According to PBEsol ΔSCF on HSE06 geometries, a Si atom (bonded to 1 H at 1.46 Å and 3 O at 1.61 to 1.62 Å; 1.2 Å into the amorphous SiO2 from the interface) in a stack of model structure 2 for the SiO<sub>2</sub>-on-Si(111) system (remark: atoms' shifts narrowly missed their lab check; one small model of the interface; the frozen core made Si's shifts 12% too large in test molecules; includes this model's interface dipole) has a ΔBE(Si 2p) vs. the mean in the Si interior of 2.59 eV, an initial-state (IS) term of the Si 2p core-level shift (CLS) with the mean line inside the Si taken as zero of 0.77 eV and a final-state (relaxation) component of the Si 2p chemical shift referenced to the mean peak position inside the silicon of 1.82 eV.